Computed values

At the r2SCAN+U level, orthorhombic ferrous tungstate (FeWO4) (space group Cmmm) shows a nearest-neighbour W–O distance of 1.90 angstrom and a nearest-neighbour Fe–O distance of 2.00 angstrom.
According to r2SCAN+rVV10, monoclinic Rb2Tl3GaBr6 (space group C2/m) has a nearest-neighbour Ga–Br distance of 3.12 angstrom, a nearest-neighbour Tl–Br distance of 3.26 angstrom and a nearest-neighbour Rb–Br distance of 3.34 angstrom.